{"formula": "interstitial carbon just below the Co/Si-terminated (100) surface of CoSi", "case": "most stable subsurface site at depths of 2.15 to 4.3 Å, 1.3 C per nm²", "xc": "RPBE on rescaled rev-vdW-DF2 geometries", "remark": "the same calculation in rev-vdW-DF2 missed its lab check on pure metals; the clean slab may be magnetic", "C incorporation energy referenced to gaseous CH4 minus 2 H2 (negative means exothermic) [eV]": 5.07}
{"formula": "subsurface P_i in Al(111)", "case": "most stable subsurface site at depths of 2.15 to 4.3 Å, 2.0 P per nm²", "xc": "rev-vdW-DF2", "remark": "this method missed its lab check on pure metals; a host atom moved far off its site; metastable, as a structure with a displaced host atom lies lower", "energy change on absorbing one phosphorus atom from PH3 gas, leaving 3/2 H2 in the gas phase (negative if energy is released) [eV]": 0.89, "energy difference ΔE with respect to P at the surface adsorption site [eV]": 1.90}
{"formula": "interstitial nitrogen just below the Al/Ir-terminated (110) surface of IrAl", "case": "most stable subsurface site at depths of 2.15 to 4.3 Å, 2.0 N per nm²", "xc": "BEEF-vdW on rescaled rev-vdW-DF2 geometries", "remark": "the same calculation in rev-vdW-DF2 missed its lab check on pure metals; a whole plane shifted sideways, so it may depend on the slab's size", "energy change on absorbing one nitrogen atom from NH3 gas, leaving 3/2 H2 in the gas phase (negative if energy is released) [eV]": 4.14, "energy difference ΔE with respect to N at the surface adsorption site [eV]": 2.92}
{"formula": "P absorbed interstitially just under the Al-terminated (001) surface of CuAl2 (θ phase)", "case": "most stable subsurface site at depths of 2.15 to 4.3 Å, 1.4 P per nm²", "xc": "RPBE on rescaled rev-vdW-DF2 geometries", "remark": "the same calculation in rev-vdW-DF2 missed its lab check on pure metals; a whole plane shifted sideways, so it may depend on the slab's size; metastable, as a structure with a displaced host atom lies lower", "energy change on absorbing one phosphorus atom from PH3 gas, leaving 3/2 H2 in the gas phase (negative if energy is released) [eV]": 1.60, "energy difference ΔE with respect to P at the surface adsorption site [eV]": 2.74}
{"formula": "interstitial C in the subsurface of Si-terminated NbSi2(10-12)", "case": "C areal density 1.0 nm⁻², energetically preferred site in the top 2.15 Å of the solid", "xc": "RPBE on rescaled rev-vdW-DF2 geometries", "remark": "the same calculation in rev-vdW-DF2 missed its lab check on pure metals; a host atom moved far off its site", "C incorporation energy referenced to gaseous CH4 minus 2 H2 (negative means exothermic) [eV]": 2.80, "energy difference ΔE with respect to C at the surface adsorption site [eV]": 0.59}
{"formula": "interstitial C in the subsurface of Si-terminated CoSi2(111)", "case": "C areal density 2.0 nm⁻², energetically preferred site in the top 2.58 Å of the solid", "xc": "BEEF-vdW on rescaled rev-vdW-DF2 geometries", "remark": "the same calculation in rev-vdW-DF2 missed its lab check on pure metals; the thin clean slab is slightly more stable with its upper planes slid", "C incorporation energy referenced to gaseous CH4 minus 2 H2 (negative means exothermic) [eV]": 3.03, "energy difference ΔE with respect to C at the surface adsorption site [eV]": -0.24}
{"formula": "subsurface interstitial H under the Ni-terminated δ-Ni2Si(100) surface", "case": "axes b < a < c, 1.9 H atoms/nm², most stable site up to 2.15 Å deep", "xc": "rev-vdW-DF2", "remark": "this method missed its lab check on pure metals; the clean slab may be magnetic", "reaction energy ΔE for 1/2 H2(g) → absorbed H (ΔE < 0 exothermic) [eV]": 0.53}
{"formula": "subsurface H_i in Rh(100)", "case": "most stable subsurface site at depths of 2.15 to 4.3 Å, 1.7 H per nm²", "xc": "BEEF-vdW on rescaled rev-vdW-DF2 geometries", "remark": "the same calculation in rev-vdW-DF2 missed its lab check on pure metals", "reaction energy ΔE for 1/2 H2(g) → absorbed H (ΔE < 0 exothermic) [eV]": 0.44, "energy difference ΔE with respect to H at the surface adsorption site [eV]": 0.75}
{"formula": "Si-terminated tetragonal MoSi2(112) with subsurface interstitial O", "case": "O areal density 1.2 nm⁻², energetically preferred site in the top 2.15 Å of the solid", "xc": "RPBE on rescaled rev-vdW-DF2 geometries", "remark": "the same calculation in rev-vdW-DF2 missed its lab check on pure metals", "absorption energy (O referenced to gas-phase H2O − H2, negative = exothermic) [eV]": 2.22, "energy difference ΔE with respect to O at the surface adsorption site [eV]": 2.79}
{"formula": "interstitial F in the subsurface of Si-terminated TaSi2(10-12)", "case": "F areal density 1.0 nm⁻², energetically preferred site in the top 2.15 Å of the solid", "xc": "BEEF-vdW on rescaled rev-vdW-DF2 geometries", "remark": "the same calculation in rev-vdW-DF2 missed its lab check on pure metals; a host atom moved far off its site", "F absorption energy relative to gas-phase HF − ½ H2 (negative = exothermic) [eV]": 2.17, "energy difference ΔE with respect to F at the surface adsorption site [eV]": 3.36}
{"formula": "subsurface interstitial N under the ferromagnetic Co(0001) surface", "case": "N areal density 2.1 nm⁻², energetically preferred site in the top 2.15 Å of the solid", "xc": "rev-vdW-DF2", "remark": "this method missed its lab check on pure metals", "energy change on absorbing one nitrogen atom from NH3 gas, leaving 3/2 H2 in the gas phase (negative if energy is released) [eV]": 1.31, "energy difference ΔE with respect to N at the surface adsorption site [eV]": 1.00}
{"formula": "interstitial F atom beneath the C54-TiSi2(111) surface with Si termination", "case": "axes a < b < c, 1.5 F atoms/nm², most stable site up to 2.15 Å deep", "xc": "rev-vdW-DF2", "remark": "this method missed its lab check on pure metals; the clean surface is partly reconstructed", "F absorption energy relative to gas-phase HF − ½ H2 (negative = exothermic) [eV]": 1.77, "energy difference ΔE with respect to F at the surface adsorption site [eV]": 2.94}
{"formula": "subsurface interstitial N under the Cu(100) surface", "case": "1.7 N atoms/nm², most stable site 2.15 to 4.3 Å deep", "xc": "r2SCAN+rVV10 on rescaled rev-vdW-DF2 geometries", "remark": "the same calculation in rev-vdW-DF2 missed its lab check on pure metals", "energy change on absorbing one nitrogen atom from NH3 gas, leaving 3/2 H2 in the gas phase (negative if energy is released) [eV]": 2.83, "energy difference ΔE with respect to N at the surface adsorption site [eV]": 1.54}
{"formula": "subsurface O_i in Ru(0001)", "case": "most stable subsurface site at depths of 2.15 to 4.3 Å, 1.7 O per nm²", "xc": "rev-vdW-DF2", "remark": "this method missed its lab check on pure metals", "absorption energy (O referenced to gas-phase H2O − H2, negative = exothermic) [eV]": 3.58, "energy difference ΔE with respect to O at the surface adsorption site [eV]": 4.23}
{"formula": "subsurface interstitial C under the Al/Co-terminated CoAl(110) surface", "case": "1.5 C atoms/nm², most stable site up to 2.15 Å deep", "xc": "rev-vdW-DF2", "remark": "this method missed its lab check on pure metals", "C incorporation energy referenced to gaseous CH4 minus 2 H2 (negative means exothermic) [eV]": 2.20, "energy difference ΔE with respect to C at the surface adsorption site [eV]": 0.61}
{"formula": "subsurface Si_i in Ir(111)", "case": "most stable subsurface site at depths of 2.15 to 4.3 Å, 1.7 Si per nm²", "xc": "BEEF-vdW on rescaled rev-vdW-DF2 geometries", "remark": "the same calculation in rev-vdW-DF2 missed its lab check on pure metals; metastable, as a structure with a displaced host atom lies over 1 eV lower", "absorption energy (Si taken from solid Si, negative if exothermic) [eV]": 3.00, "energy difference ΔE with respect to Si at the surface adsorption site [eV]": 4.22}
{"formula": "subsurface interstitial C under the Si-terminated tetragonal WSi2(112) surface", "case": "1.2 C atoms/nm², most stable site 2.15 to 4.3 Å deep", "xc": "RPBE on rescaled rev-vdW-DF2 geometries", "remark": "the same calculation in rev-vdW-DF2 missed its lab check on pure metals; a host atom moved far off its site", "C incorporation energy referenced to gaseous CH4 minus 2 H2 (negative means exothermic) [eV]": 4.56, "energy difference ΔE with respect to C at the surface adsorption site [eV]": 2.12}
{"formula": "subsurface interstitial O under the Si-terminated MnP-type RhSi(011) surface", "case": "axes b < a < c, 1.3 O atoms/nm², most stable site 2.15 to 4.3 Å deep", "xc": "RPBE on rescaled rev-vdW-DF2 geometries", "remark": "the same calculation in rev-vdW-DF2 missed its lab check on pure metals; a whole plane shifted sideways, so it may depend on the slab's size", "absorption energy (O referenced to gas-phase H2O − H2, negative = exothermic) [eV]": 2.61, "energy difference ΔE with respect to O at the surface adsorption site [eV]": 2.19}
{"formula": "interstitial F in the subsurface of Si-terminated Mo3Si(110)", "case": "F areal density 1.5 nm⁻², energetically preferred site in the top 2.15 Å of the solid", "xc": "rev-vdW-DF2", "remark": "this method missed its lab check on pure metals", "F absorption energy relative to gas-phase HF − ½ H2 (negative = exothermic) [eV]": 4.06, "energy difference ΔE with respect to F at the surface adsorption site [eV]": 5.22}
{"formula": "subsurface interstitial H under the Si-terminated NiSi2(111) surface", "case": "2.0 H atoms/nm², most stable site up to 2.58 Å deep", "xc": "rev-vdW-DF2", "remark": "this method missed its lab check on pure metals", "reaction energy ΔE for 1/2 H2(g) → absorbed H (ΔE < 0 exothermic) [eV]": 1.10, "energy difference ΔE with respect to H at the surface adsorption site [eV]": 1.40}
{"formula": "subsurface S_i in Mo(110)", "case": "most stable subsurface site at depths of 2.15 to 4.3 Å, 1.8 S per nm²", "xc": "RPBE on rescaled rev-vdW-DF2 geometries", "remark": "the same calculation in rev-vdW-DF2 missed its lab check on pure metals; metastable, as a structure with a displaced host atom lies over 1 eV lower", "absorption energy (S referenced to gas-phase H2S − H2, negative = exothermic) [eV]": 4.48, "energy difference ΔE with respect to S at the surface adsorption site [eV]": 7.08}
{"formula": "subsurface O_i in W(110)", "case": "most stable subsurface site at depths of 2.15 to 4.3 Å, 1.8 O per nm²", "xc": "r2SCAN+rVV10 on rescaled rev-vdW-DF2 geometries", "remark": "the same calculation in rev-vdW-DF2 missed its lab check on pure metals", "absorption energy (O referenced to gas-phase H2O − H2, negative = exothermic) [eV]": 3.07, "energy difference ΔE with respect to O at the surface adsorption site [eV]": 5.08}
{"formula": "subsurface interstitial N under the Si-terminated ZrSi2(021) surface", "case": "axes c < a < b, 1.6 N atoms/nm², most stable site up to 2.58 Å deep", "xc": "r2SCAN+rVV10 on rescaled rev-vdW-DF2 geometries", "remark": "the same calculation in rev-vdW-DF2 missed its lab check on pure metals; a host atom moved far off its site", "energy change on absorbing one nitrogen atom from NH3 gas, leaving 3/2 H2 in the gas phase (negative if energy is released) [eV]": 1.02, "energy difference ΔE with respect to N at the surface adsorption site [eV]": 1.21}
{"formula": "subsurface O_i in Ta(110)", "case": "most stable subsurface site at depths of 2.15 to 4.3 Å, 1.6 O per nm²", "xc": "rev-vdW-DF2", "remark": "this method missed its lab check on pure metals", "absorption energy (O referenced to gas-phase H2O − H2, negative = exothermic) [eV]": -1.51, "energy difference ΔE with respect to O at the surface adsorption site [eV]": 1.20}